- Al2BN3 (P3m1): vdW-DF-cx hole effective mass mh* harmonically averaged over directions 0.803 mₑ
- lithium bismuthate (LiBiO3) (R-3c, #167): DFT (PBE) (remark: doubtful) hole effective mass mh* harmonically averaged over directions 0.716 mₑ
- HfSiC2 (Cm, #8): DFT (PBEsol) hole effective mass mh* harmonically averaged over directions 1.418 mₑ
- Pb3Ti2SnO9 (Pm, #6), under biaxial strain of +2.25% in the (001) plane, other dimensions fixed: DFT (PBEsol) hole effective mass mh* harmonically averaged over directions 0.654 mₑ, energy relative to the unstrained structure 10.76 meV atom⁻¹, average in-plane normal stress (+ tensile, − compressive) 5.917 GPa
- Mg4ZnO5 (I4/m, #87), under biaxial strain of +2% in the (001) plane, other dimensions fixed: DFT (PBEsol) (remark: doubtful) hole effective mass mh* harmonically averaged over directions 2.401 mₑ
- Al4SeS3 (P3m1, #156), constrained to the Ga4SeS3 lattice: PBE+D3(BJ) hole effective mass mh* harmonically averaged over directions 0.512 mₑ
- MgZnO2 (R3m, #160), -1.5% (10-10) biaxial strain: DFT (r2SCAN) (remark: doubtful) hole effective mass mh* harmonically averaged over directions 0.832 mₑ
- WSSe, nanosheet, uniaxial strain of +4% parallel to the shortest primitive vector: GLLB-SC (remark: doubtful) hole effective mass mh* harmonically averaged over directions 1.806 mₑ